Calculated properties

Formula; Space group; Theory; Bulk modulus [GPa]
Sr₂SI₂; #166; HSE06+D3; 15
Mo₃Pt₅ intermetallic; #123; r2SCAN meta-GGA; 277
tantalum molybdenum nitride TaMoN; #129; GGA-PBEsol; 329
FrKNaSb; P-3m1; HSE06 hybrid DFT; 9
indium gallium aluminum phosphide InGa₃Al₃P₇; #160; PET-OMAD-S (machine-learned potential); 78
TlCuSeS; #81; PET-MAD-S 1.6 (machine-learned potential); 62
Sc3Ru2Pt; P4/mmm; MACE-MPA-0 (machine-learned potential); 148
Mg₂PbAs₂O₈; #148; SevenNet-0 (machine-learned potential); 60